According to r2SCAN + transition-state theory, an O vacancy in amorphous InGaZnO4 (cooled at 270 K/ps) (168-atom sample no. 6) (remark: a learned potential made the glass; not checked against measurements) has an E_a from an Arrhenius fit of the defect diffusivity over 100–400 °C, charge state +2 of 1.36 eV and a log₁₀(D₀ / cm² s⁻¹) for charge state +2, 100–400 °C of -0.5.